We ran LAK on r2SCAN geometries on an O atom (neighbours Ga at 1.84 Å (which has 4 O), Ga at 1.96 Å (3 O), Zn at 2.10 Å (4 O), Ga at 2.33 Å (5 O); 2.71 Å from the defect) at an O vacancy (charge +1; the missing O was bonded to 1 In and 2 Ga; nearest metals Ga at 1.7 Å, In at 2.7 Å, Ga at 2.9 Å, Ga at 3.0 Å and Zn at 3.1 Å) in amorphous In-Ga-Zn oxide (In:Ga:Zn = 1:2:1) (remark: not checked against measurements; a learned potential made the glass; this form is never the stable one in HSE06) and found that its isotropic ¹⁷O hyperfine constant a_iso is -59.7 MHz, its ¹⁷O HFC tensor principal value of least magnitude is -50.1 MHz, its intermediate-magnitude principal value of the ¹⁷O hyperfine tensor is -50.2 MHz and its ¹⁷O HFC tensor principal value of greatest magnitude is -78.9 MHz.
When an O atom (neighbours In at 2.17 Å (which has 5 O), In at 2.22 Å (6 O), In at 2.27 Å (6 O), In at 2.28 Å (6 O); 4.55 Å from the defect) at an O vacancy holding one H (charge 0; as H on metal; the missing O was bonded to 1 In, 1 Ga and 1 Zn; nearest metals Zn at 2.0 Å, Ga at 2.2 Å, In at 2.2 Å, Ga at 3.0 Å and Zn at 3.5 Å) in amorphous In-Ga-Zn oxide (In:Ga:Zn = 2:1:1) is calculated with LAK on r2SCAN geometries (remark: not checked against measurements; a learned potential made the glass; the structure isn't a minimum in HSE06; it may ionize in a larger cell; this form is never the stable one in HSE06), the isotropic ¹⁷O hyperfine constant a_iso is -30.1 MHz, the ¹⁷O HFC tensor principal value of least magnitude is -23.8 MHz, the intermediate-magnitude principal value of the ¹⁷O hyperfine tensor is -24.0 MHz and the ¹⁷O HFC tensor principal value of greatest magnitude is -42.5 MHz.
When an O atom (neighbours Ga at 1.89 Å (which has 5 O), Ga at 1.93 Å (5 O), In at 2.33 Å (4 O), In at 2.35 Å (6 O); 3.44 Å from the defect) at an O vacancy (charge +1; the missing O was bonded to 4 In; nearest metals In at 2.2 Å, In at 2.2 Å, In at 2.3 Å, In at 2.3 Å and Ga at 3.8 Å) in a-InGaZnO (In:Ga:Zn = 3:1:1) is calculated with r2SCAN meta-GGA (remark: not checked against measurements; a learned potential made the glass; it may ionize in a larger cell; this form is never the stable one in HSE06), the isotropic ¹⁷O hyperfine constant a_iso is -37.1 MHz, the ¹⁷O HFC tensor principal value of least magnitude is -30.4 MHz, the intermediate-magnitude principal value of the ¹⁷O hyperfine tensor is -30.5 MHz and the ¹⁷O HFC tensor principal value of greatest magnitude is -50.4 MHz.
When an O atom (neighbours Zn at 2.03 Å (which has 5 O), In at 2.13 Å (5 O), In at 2.17 Å (5 O), In at 2.19 Å (4 O); 2.76 Å from the defect) at an O vacancy (charge +1; the missing O was bonded to 3 In and 1 Ga; nearest metals In at 1.9 Å, In at 2.3 Å, In at 2.5 Å, Ga at 2.8 Å and In at 3.8 Å) in a-InGaZnO (In:Ga:Zn = 3:2:1) is calculated with r2SCAN meta-GGA (remark: not checked against measurements; a learned potential made the glass; it may ionize in a larger cell; this form is never the stable one in HSE06), the isotropic ¹⁷O hyperfine constant a_iso is -107 MHz, the ¹⁷O HFC tensor principal value of least magnitude is -93.0 MHz, the intermediate-magnitude principal value of the ¹⁷O hyperfine tensor is -94.0 MHz and the ¹⁷O HFC tensor principal value of greatest magnitude is -133 MHz.
We ran LAK on r2SCAN geometries on an O atom (neighbours Zn at 1.94 Å (which has 4 O), Ga at 1.95 Å (4 O), In at 2.13 Å (5 O), In at 2.44 Å (5 O); 2.93 Å from the defect) at an O vacancy (charge +1; the missing O was bonded to 1 In and 3 Zn; nearest metals In at 2.1 Å, Zn at 2.1 Å, Zn at 2.4 Å, Zn at 3.0 Å and Zn at 3.1 Å) in amorphous InGaZnO4 with a low mass density of 4.75 g cm⁻³ (remark: not checked against measurements; a learned potential made the glass; it may ionize in a larger cell; this form is never the stable one in HSE06) and found that its isotropic ¹⁷O hyperfine constant a_iso is -78.4 MHz, its ¹⁷O HFC tensor principal value of least magnitude is -72.2 MHz, its intermediate-magnitude principal value of the ¹⁷O hyperfine tensor is -72.3 MHz and its ¹⁷O HFC tensor principal value of greatest magnitude is -90.7 MHz.
We ran HSE06 on r2SCAN geometries on an O atom (neighbours Ga at 1.84 Å (which has 4 O), Ga at 1.84 Å (4 O), Zn at 2.03 Å (4 O); 2.49 Å from the defect) at interstitial H (charge 0; as H on metal; nearest metals Zn at 1.7 Å, Zn at 1.8 Å, Ga at 3.2 Å, Ga at 3.3 Å and Ga at 3.3 Å) in amorphous Ga-Zn oxide (Ga:Zn = 1:1) (remark: a learned potential made the glass; the structure isn't a minimum in HSE06; this form is never the stable one in HSE06) and found that its isotropic ¹⁷O hyperfine constant a_iso is -31.4 MHz, its ¹⁷O HFC tensor principal value of least magnitude is -19.0 MHz, its intermediate-magnitude principal value of the ¹⁷O hyperfine tensor is -19.2 MHz and its ¹⁷O HFC tensor principal value of greatest magnitude is -56.0 MHz.
We ran HSE06 on r2SCAN geometries on an O atom (neighbours Zn at 1.95 Å (which has 3 O), Zn at 1.98 Å (3 O), In at 2.18 Å (6 O), In at 2.23 Å (5 O); 2.84 Å from the defect) at an O vacancy (charge +1; the missing O was bonded to 1 In, 1 Ga and 2 Zn; nearest metals Zn at 1.9 Å, Zn at 1.9 Å, In at 2.2 Å, Ga at 2.9 Å and Ga at 3.6 Å) in amorphous In-Ga-Zn oxide (In:Ga:Zn = 1:1:2) (remark: not checked against measurements; a learned potential made the glass; it may ionize in a larger cell; this form is never the stable one in HSE06) and found that its isotropic ¹⁷O hyperfine constant a_iso is -63.8 MHz, its ¹⁷O HFC tensor principal value of least magnitude is -53.5 MHz, its intermediate-magnitude principal value of the ¹⁷O hyperfine tensor is -53.8 MHz and its ¹⁷O HFC tensor principal value of greatest magnitude is -84.2 MHz.
When an O atom (neighbours Ga at 1.83 Å (which has 4 O), Zn at 1.96 Å (5 O), In at 2.04 Å (4 O); 2.84 Å from the defect) at an O vacancy (charge +1; the missing O was bonded to 2 In, 1 Ga and 1 Zn; nearest metals In at 2.0 Å, In at 2.0 Å, Ga at 2.2 Å, Zn at 2.5 Å and Zn at 3.6 Å) in a-InGaZnO (In:Ga:Zn = 1:3:2) is calculated with r2SCAN meta-GGA (remark: not checked against measurements; a learned potential made the glass; this form is never the stable one in HSE06), the isotropic ¹⁷O hyperfine constant a_iso is -56.6 MHz, the ¹⁷O HFC tensor principal value of least magnitude is -45.6 MHz, the intermediate-magnitude principal value of the ¹⁷O hyperfine tensor is -45.7 MHz and the ¹⁷O HFC tensor principal value of greatest magnitude is -78.7 MHz.
When an O atom (neighbours Ga at 1.79 Å (which has 3 O), Ga at 1.82 Å (4 O), Zn at 2.08 Å (5 O); 3.11 Å from the defect) at an O vacancy holding one H (charge 0; as H on metal; the missing O was bonded to 2 Ga and 1 Zn; nearest metals Ga at 1.8 Å, Ga at 2.0 Å, Zn at 2.4 Å, Ga at 3.1 Å and Ga at 3.1 Å) in amorphous Ga-Zn-O with Ga:Zn = 5:1 is calculated with LAK on r2SCAN geometries (remark: not checked against measurements; a learned potential made the glass; this form is never the stable one in HSE06), the isotropic ¹⁷O hyperfine constant a_iso is -13.8 MHz, the ¹⁷O HFC tensor principal value of least magnitude is -1.4 MHz, the intermediate-magnitude principal value of the ¹⁷O hyperfine tensor is -1.9 MHz and the ¹⁷O HFC tensor principal value of greatest magnitude is -38.1 MHz.
We ran r2SCAN meta-GGA on an O atom (neighbours Ga at 1.86 Å (which has 4 O), Ga at 1.86 Å (3 O), Ga at 1.95 Å (5 O); 2.84 Å from the defect) at an O vacancy (charge +1; the missing O was bonded to 3 Ga; nearest metals Ga at 1.9 Å, Ga at 2.0 Å, Ga at 2.5 Å, In at 3.2 Å and Ga at 3.3 Å) in amorphous In-Ga-O with In:Ga = 1:2 (remark: not checked against measurements; a learned potential made the glass; it may ionize in a larger cell; this form is never the stable one in HSE06) and found that its isotropic ¹⁷O hyperfine constant a_iso is -61.8 MHz, its ¹⁷O HFC tensor principal value of least magnitude is -54.5 MHz, its intermediate-magnitude principal value of the ¹⁷O hyperfine tensor is -54.6 MHz and its ¹⁷O HFC tensor principal value of greatest magnitude is -76.2 MHz.
We ran LAK on r2SCAN geometries on an O atom (neighbours Zn at 1.98 Å (which has 4 O), Zn at 2.03 Å (4 O), In at 2.11 Å (3 O), In at 2.34 Å (5 O); 3.35 Å from the defect) at an O vacancy holding one H (charge 0; as H on metal; the missing O was bonded to 1 In and 2 Zn; nearest metals In at 1.7 Å, Zn at 2.2 Å, Zn at 2.5 Å, Zn at 2.6 Å and Zn at 3.1 Å) in amorphous In-Zn-O with In:Zn = 1:5 (remark: not checked against measurements; a learned potential made the glass; this form is never the stable one in HSE06) and found that its isotropic ¹⁷O hyperfine constant a_iso is -23.1 MHz, its ¹⁷O HFC tensor principal value of least magnitude is -12.7 MHz, its intermediate-magnitude principal value of the ¹⁷O hyperfine tensor is -13.2 MHz and its ¹⁷O HFC tensor principal value of greatest magnitude is -43.3 MHz.
When an O atom (neighbours Ga at 1.86 Å (which has 4 O), Ga at 1.89 Å (3 O), Ga at 1.97 Å (4 O); 2.46 Å from the defect) at an O vacancy (charge +1; the missing O was bonded to 2 Ga and 2 Zn; nearest metals Ga at 1.8 Å, Ga at 2.0 Å, Zn at 2.5 Å, Zn at 2.5 Å and Zn at 2.8 Å) in amorphous Ga-Zn-O with Ga:Zn = 2:1 is calculated with r2SCAN meta-GGA (remark: not checked against measurements; a learned potential made the glass; this form is never the stable one in HSE06), the isotropic ¹⁷O hyperfine constant a_iso is -172 MHz, the ¹⁷O HFC tensor principal value of least magnitude is -161 MHz, the intermediate-magnitude principal value of the ¹⁷O hyperfine tensor is -162 MHz and the ¹⁷O HFC tensor principal value of greatest magnitude is -194 MHz.